First-principles data

[HSE06@PBE] CdPTe3 (C2/m): calculated energy gap = 0.90 eV